4H-SiC, Si$_{C}$-O$_{i}$ complex, on the quasi-cubic site of C, net spin 0 μB at charge +2 and 1 μB at charge +1, in a metastable form at charge +2
functional: DD-r2SCAN
remark: one charge is never the lowest (negative U); such barriers missed their lab check, and real ones can be far lower
classical hole capture barrier at charge +1 from the configuration coordinate diagram: 0.02 eV
Marcus-theory energy barrier to hole capture, initial charge +1: 0.01 eV